DFT results

- amorphous indium gallium oxide with an atomic In:Ga ratio of 1:2, In atom (bonded to 5 O; to 6 O without the defect; 2.90 Å from the defect) at interstitial H (charge -1; as a hydroxyl; nearest metals Ga at 2.5 Å, In at 2.6 Å, Ga at 2.8 Å, In at 2.9 Å and Ga at 2.9 Å): r2SCAN (remark: not checked against measurements; a learned potential made the glass; metals trap two of the electrons, and in HSE06 such forms are almost never as stable as charge +1; includes a lasting rearrangement of the glass; without the cell's charged background, about 0.2 eV higher per unit of positive charge; with the core hole its sign may differ) initial-state In 1s core-level binding energy shift relative to the In average in the defect-free film -0.06 eV, In 1s BE shift (initial state only, same atom, defective minus pristine) 0.47 eV
- amorphous indium gallium zinc oxide with an atomic ratio of In:Ga:Zn = 3:2:1, In atom (bonded to 5 O; 3.74 Å from the defect) at an O vacancy holding one H (charge +1; as H on metal; the missing O was bonded to 3 In and 1 Ga; nearest metals In at 2.1 Å, In at 2.3 Å, In at 2.3 Å, Ga at 2.4 Å and Ga at 3.7 Å): r2SCAN (remark: not checked against measurements; a learned potential made the glass; without the cell's charged background, about 0.2 eV higher per unit of positive charge; with the core hole its sign may differ) initial-state In 1s core-level binding energy shift relative to the In average in the defect-free film -0.13 eV, In 1s BE shift (initial state only, same atom, defective minus pristine) -0.02 eV
- amorphous indium gallium oxide with an atomic In:Ga ratio of 2:1, In atom (bonded to 5 O; to 6 O without the defect; 3.89 Å from the defect) at an O vacancy holding two H (charge +2; as one H on metal and a hydroxyl; the missing O was bonded to 2 In and 2 Ga; nearest metals Ga at 1.8 Å, Ga at 1.9 Å, In at 2.7 Å, In at 3.2 Å and Ga at 3.5 Å): r2SCAN (remark: not checked against measurements; a learned potential made the glass; includes a lasting rearrangement of the glass; without the cell's charged background, about 0.2 eV higher per unit of positive charge; with the core hole its sign may differ) initial-state In 1s core-level binding energy shift relative to the In average in the defect-free film 0.27 eV, In 1s BE shift (initial state only, same atom, defective minus pristine) 0.07 eV
- melt-quenched amorphous InGaZnO<sub>4</sub> (quench rate 3 K/ps), In atom (bonded to 6 O; 3.70 Å from the defect) at an O vacancy with one H 4.4 Å away (charge +1; as H on metal; the missing O was bonded to 2 Ga and 1 Zn; the metals nearest to the vacant site are Ga at 1.8 Å, Ga at 2.0 Å, Zn at 2.7 Å, Zn at 2.9 Å and Zn at 3.2 Å): r2SCAN (remark: not checked against measurements; a learned potential made the glass; without the cell's charged background, about 0.2 eV higher per unit of positive charge; with the core hole its sign may differ) initial-state In 1s core-level binding energy shift relative to the In average in the defect-free film 0.17 eV, In 1s BE shift (initial state only, same atom, defective minus pristine) 0.19 eV